First-principles data

crystal	space group	case	theory	result	experiment
CsCl-type YCu	-	-	DFT-PBEsol	length of lattice vector a 3.425 Å; theoretical density 6.302 g/cm³; avg. NN distance r_NN 2.966 Å; shortest bond length from Cu to its first coordination sphere 2.966 Å; longest Cu bond length in the first coordination shell 2.966 Å	a = 3.477 Å (CsCl type)
MnFeNi6	P4/mmm	-0.8% uniaxial strain along [001]	DFT-PBE	length of lattice vector a 3.569 Å; unit cell dimension c 7.059 Å; theoretical density 8.550 g/cm³; avg. NN distance r_NN 2.497 Å; shortest bond length from Ni to its first coordination sphere 2.488 Å; longest Ni bond length in the first coordination shell 2.531 Å	-
BaSr3VO6	R-3c	-	PBE+U	length of lattice vector a 9.805 Å; unit cell dimension c 12.46 Å	-
HfSiC2	R3m	-1% biaxial strain in the (0001) plane	DFT-PBEsol	length of lattice vector a 3.248 Å; unit cell dimension c 16.77 Å; theoretical density 7.494 g/cm³; avg. NN distance r_NN 1.958 Å; shortest bond length from Hf to its first coordination sphere 2.086 Å; longest Hf bond length in the first coordination shell 2.211 Å	-
cesium silver antimony iodide	Fm-3m	-	DFT-r2SCAN	length of lattice vector a 12.03 Å; theoretical density 4.794 g/cm³; avg. NN distance r_NN 3.249 Å	-
TiSiC2	P3m1	+2.4% biaxial strain in the (0001) plane	DFT-PBE	length of lattice vector a 3.274 Å; unit cell dimension c 21.09 Å; theoretical density 3.392 g/cm³; avg. NN distance r_NN 1.956 Å; shortest bond length from Si to its first coordination sphere 1.895 Å; longest Si bond length in the first coordination shell 1.984 Å	-
arsenic	-	2D sheet	DFT-r2SCAN	length of lattice vector a 3.575 Å; avg. NN distance r_NN 2.479 Å; distance between the outermost atomic planes 1.373 Å	-
ErZrFe2Zn	P4_2/mnm	-	DFT-PBE	length of lattice vector a 6.758 Å; unit cell dimension c 7.712 Å	-